DFT results

## C_Si near the interface of 4H-SiC(11-20) capped with nitrided SiO2, 0.9 Å into the 4H-SiC from interface 1, at a site bonded to 1 C + 2 N + 1 O
TASK results
remark: one site in one model; one charge is only metastable; the same calculation in HSE06 missed its lab check
position of the +1/0 charge transition level relative to the valence-band maximum of 4H-SiC: -0.16 eV
position of the 0/-1 charge transition level relative to the valence-band maximum of 4H-SiC: 2.97 eV
position of the -1/-2 charge transition level relative to the valence-band maximum of 4H-SiC: 3.23 eV